{"compound": "orthorhombic ZnHfN2", "space_group": "Pca21", "method": "DFT (r2SCAN)", "formation energy from the elements [eV/atom]": -1.2}
{"compound": "monoclinic VCoB8", "space_group": "P21/c", "method": "DFT (r2SCAN)", "net magnetization [μB per atom]": 0.1}
{"compound": "Mo4B", "space_group": "P4/mbm", "method": "DFT (r2SCAN)", "formation energy from the elements [eV/atom]": -0.1}
{"compound": "monoclinic Sc2TiO5", "space_group": "Cm", "method": "DFT (r2SCAN)", "bulk modulus K [GPa]": 143}
{"compound": "orthorhombic SnO2(N2O4)", "space_group": "Pca21", "method": "r²SCAN+rVV10", "net magnetization [μB per atom]": 0.0}
{"compound": "monoclinic GaRuO4", "space_group": "P21/c", "method": "r²SCAN+rVV10", "calculated E_g^dir [eV]": 0.48}
{"compound": "Li13Mn4(PO4)3P4", "space_group": "I-42m", "method": "hybrid DFT (HSE06)", "calculated VBM–CBM gap [eV]": 1.9}
{"compound": "monoclinic SrTi4V3O12", "space_group": "C2/m", "method": "r²SCAN+U", "net magnetization after relaxing the spin orientations [T]": 0.02, "net magnetisation per magnetic atom with non-collinear spins allowed [μB]": 0.12}